DFT results

Crystal  Case  Theory  Height of the magnesium atom over the uppermost atoms of the pristine surface [Å]  Shift of Mg from its lattice site [Å]  Mg–Si nearest-neighbour distance [Å]  Mg–Ti nearest-neighbour distance [Å]  Bader charge of the magnesium atom [e]  Maximum atomic displacement d_max in the host [Å]
Mg in place of one Ti atom 0.8 Å below the Si/Ti-terminated TiSi(210) surface  axes b < c < a  rev-vdW-DF2  -0.53  0.31  2.66  3.15  1.48  0.17